PET-MAD, on structures that it relaxed and DFT didn't run on Cr3B2 (P4/mbm), (201) surface (remark: on (201), next to B and Cr) finished: barrier to splitting gaseous N2 by a learned potential, which relaxed the structures = 0.25 eV, barrier to splitting adsorbed N2 by a learned potential, which relaxed the structures = 0.90 eV, transition-state energy for splitting N2 by a learned potential, which relaxed the structures = 0.248 eV, energy of N2's fragments side by side by a learned potential, which relaxed the structures = -1.74 eV
r2SCAN+rVV10 run on orthorhombic Na2CdF4 (Pbam, #55) finished: volume = 13.2 Å³/atom
band alignment (HSE06, as a correction to r2SCAN+rVV10) run on ZrWO4 (P-1), (1-11) surface, against: TiO2 finished: barrier for electrons from rutile TiO2 by HSE06 = 1.25 eV, barrier for holes from rutile TiO2 by HSE06 = -3.10 eV, limiting barrier from rutile TiO2 by HSE06 = -3.10 eV
HSE06+D3 run on monoclinic Sn8(CNTe)(SCN)7F8 (Cm, #8) finished: magnetic moment = 0.00 μB/atom
the RPA on parting layers (on PBEsol's orbitals, with r2SCAN+D4's spacing and relaxation) run on rhombohedral GaSiTe (R-3m, #166) finished: exfoliation energy by the RPA = 14.6 meV/Å²
r2SCAN, with the LDA for the positron run on orthorhombic La3Sn4 (Cmcm, #63) finished: positron lifetime in the perfect crystal = 211.9 ps
DD-r2SCANH with spin-orbit coupling run on monoclinic Tl2(SeO3)3 (P21/c, #14) finished: computed band gap = 4.74 eV
r2SCAN+U run on Li4Ni3Ti3O7(TeO6)(TeO3) (Cm) finished: density = 4.73 g/cm³, energy above competing phases = 47 meV/atom
a fit to the RPA's screening (on r2SCAN's bands) run on orthorhombic Cs2AgTaSe4 (Fddd, #70) finished: inverse range of the screening = 1.16 Å⁻¹
r2SCAN+rVV10 run on rhombohedral Sr2CuO2Br (0001) (R-3m, #166) (remark: may be polar) finished: surface energy = 1.53 J/m2
r2SCAN run on Zn16SnSi7O40 (Cm) finished: electronic permittivity by r2SCAN = 2.82
r2SCAN run on cubic Hf3Zn3C (Fd-3m, #227) finished: density = 11.36 g/cm³, energy above competing phases = -26 meV/atom, cohesive energy = 5.02 eV/atom, states at Fermi level = 0.57 per eV per atom
RPBE run on SmCu4Ag (F-43m), (111) surface, slab: large finished: adsorption energy of H2O by RPBE = -0.63 eV, adsorption energy of NH3 by RPBE = -0.67 eV, adsorption energy of H2O less that of NH3 by RPBE = 0.04 eV
r2SCAN+rVV10 run on monoclinic CsAu2Bi2 (C2/m, #12) finished: computed band gap = 0.00 eV
HSE06 run on Sc3CrO6 (R-3) finished: computed band gap = 4.79 eV
r2SCANh run on tetragonal Al32C16OSe8S7 (I-4, #82) finished: computed band gap with spin-orbit coupling = 2.32 eV, density = 3.23 g/cm³, energy above competing phases = 40 meV/atom